| Formula | Symmetry | Case | Theory | Remark | Result |
|---|---|---|---|---|---|
| Pca2_1 ZrO<sub>2</sub> (011) slab in vacuum (8 cation layers) | - | polar axis c, at -3% biaxial strain, bare, faces named by its polarization as cut | r2SCAN+rVV10 | not checked against measurements | normal stress along the film's 5.12 Å in-plane cell edge for bulk material under identical strain (compression negative) -12.80 GPa; tension-positive in-plane stress of the strain-matched bulk at right angles to the 5.12 Å cell edge -10.58 GPa; magnitude of the in-plane shear stress along the 5.12 Å cell edge in the bulk crystal at the same strain 0.00 GPa |
| Rh + Tl system (two neutral atoms in free space) | - | lowest electronic state found, relative to the separate atoms | scalar-relativistic PBE0 | not checked against measurements | interatomic potential energy U(r) at r = 0.9 Å 468.1 eV; interatomic potential energy U(r) at r = 1 Å 296.6 eV |
| gas-phase dissociative electron attachment e⁻ + NiCpH → NiH + Cp⁻ | - | - | B2GP-PLYP-D3(BJ)//ωB97X-D3(BJ) | not checked against measurements; spin-contaminated | 0 K thermochemical threshold energy 1.29 eV |
| non-polar orthorhombic (Pbcn) Hf0.5Zr0.5O2 with Ti on 6.25% of the cation sites | - | stress-free, one quasi-random Hf15Zr15Ti2O64 cell | DFT-r2SCAN | not checked against measurements | pseudocubic short-axis length 4.925 angstrom; second-longest pseudocubic lattice parameter 5.204 angstrom; longest pseudocubic axis 5.712 angstrom |
| wurtzite GaN with Mg on 8.33% of the cation sites and Si on 8.33% of the cation sites | - | stress-free, one quasi-random Ga40Mg4Si4N48 cell | r2SCAN+rVV10 | - | V per cation 22.44 Å3; ratio of lattice constants c/a 1.628; mean u parameter 0.3772 |
| Ni3Si | Pm-3m | - | TASK | not checked against measurements | resistivity–mean free path product, constant-λ approximation 25.6 ×10⁻¹⁶ Ω m² |
| LaPtSn | P-62m | r2SCAN structure | LAK + Boltzmann transport with a constant mean free path | the same calculation in r2SCAN missed its lab check; the mean Hall coefficient's sign depends on the scattering that is assumed; so anisotropic that a polycrystal's value can lie far from the mean | ordinary Hall coefficient for B ∥ a and ω<sub>cτ</sub> ≪ 1 at 295 K (R<sub>H</sub> < 0 for electrons) -1.92 ×10⁻¹⁰ m³/C; 295 K low-field ordinary Hall coefficient (B along c, electrons negative, holes positive) -24.3 ×10⁻¹⁰ m³/C; ordinary Hall coefficient R<sub>0</sub> in the weak-field limit at 295 K, averaged over directions (negative for electron-like carriers) -9.39 ×10⁻¹⁰ m³/C |
| Si-Si bond scission (Si cluster model: Si(SiH<sub>3</sub>)F<sub>2</sub>-SiH<sub>3</sub>, etchant: 2 × HF, solvent: water) | - | 3 further explicit waters, etchant at 1 mol/L, its parts already together, an alternative to the lowest path found, associative path | r2SCAN-D4/SMD//B3LYP-D4 | this method missed its lab check; the vibrations don't confirm a saddle | activation free energy at 25 °C (largest rise from the reactants or any earlier minimum) 84.8 kJ mol⁻¹ |